| Formula | Symmetry | System | Method | Remark | Result |
|---|---|---|---|---|---|
| bare W(110) | - | N atom (bonded to 2 C and Sn; one of 2 alike) of intact adsorbed Sn(NMe2)4, coverage 0.88 per nm² | r2SCAN on r2SCAN+rVV10 geometries | at best metastable, as a reacted form is lower | atoms-in-molecules (AIM) charge on N in the ground state -1.29 e; N Bader charge (core-hole state, incl. hole charge) -1.20 e; increase in the adsorbate's Bader electron population with the core hole (an overestimate of the charge transfer) 0.64 |
| clean (100) surface of TiN | - | N atom (bonded to 2 C and Sn; N-C 1.44 to 1.45 Å, N-Sn 2.03 Å; one of 2 alike) of intact adsorbed Sn(NMe2)4, adsorbate coverage of 0.86 per nm² | r2SCAN on r2SCAN+rVV10 geometries | at best metastable, as a reacted form is lower; the hole is probably overscreened in this small cell | N Bader charge (core-hole state, incl. hole charge) -1.19 e; increase in the adsorbate's Bader electron population with the core hole (an overestimate of the charge transfer) 0.92 |
| β-Si3N4(0001) with 6.0 NH2 and 6.0 NH per nm² | - | N atom (in a molecule with no bond to the surface; bonded to 2 N; accepting an H bond from N) of intact adsorbed benzotriazole, coverage 0.67 per nm² | r2SCAN on r2SCAN+rVV10 geometries | - | atoms-in-molecules (AIM) charge on N in the ground state -0.09 e; N Bader charge (core-hole state, incl. hole charge) -0.37 e; increase in the adsorbate's Bader electron population with the core hole (an overestimate of the charge transfer) 0.09 |
| bare Ir(111) | - | N atom (in NH; bonded to H, and to 3 Ir of the surface) of the adsorbed product of the step NH2* → NH* + H* (earlier: NH2 is adsorbed alone), coverage 0.98 per nm² | r2SCAN on r2SCAN+rVV10 geometries | the product may have lower forms | atoms-in-molecules (AIM) charge on N in the ground state -0.99 e; N Bader charge (core-hole state, incl. hole charge) -1.09 e; increase in the adsorbate's Bader electron population with the core hole (an overestimate of the charge transfer) 0.92 |
| hydroxylated (-111) surface of monoclinic HfO2 with 2.3 terminal and 2.3 bridging OH groups per nm² | - | N atom (in C8H19N2OW; bonded to C and W) of the adsorbed product of the step O-W(NtBu)2(NMe2)* + H2O → O-W(NtBu)2(OH)* + HNMe2 (earlier: W(NtBu)2(NMe2)2 binds at O-H and loses NMe2 as HNMe2), adsorbate coverage of 0.76 per nm² | r2SCAN on r2SCAN+rVV10 geometries | the product may have lower forms | atoms-in-molecules (AIM) charge on N in the ground state -1.19 e; N Bader charge (core-hole state, incl. hole charge) -1.09 e; increase in the adsorbate's Bader electron population with the core hole (an overestimate of the charge transfer) 0.31 |
| wurtzite AlN | P63mc | S on N's site next to a vacancy of N, charge -2 | DFT (r2SCAN) | leaves out electrons in basins with no nucleus | Bader charge of one N atom 4.3 Å from the defect center -2.43 e; Bader charge of one N atom 4.5 Å from the defect center -2.40 e |
| Mo2C | Pbcn | N_i, other low-energy N position, 6 Mo + 2 C coordination, distance to nearest ideal Mo site 2.07 Å | DFT (r2SCAN) | - | Bader charge on N -1.44 e; V_Bader(N) 8.4 Å³ |
| added nitrogen atom in amorphous TiSi | - | in one cell, at the most stable site, with nearby atoms Si 1.86, Ti 2.00, Ti 2.09, Ti 2.14, Ti 2.17, Ti 2.45 Å away | DFT (r2SCAN) | a learned potential made the glass | N Bader charge -1.97 e; N partial volume (approx.) 3.2 Å³; largest shift in a host atom's position (one silicon atom) 0.24 angstrom |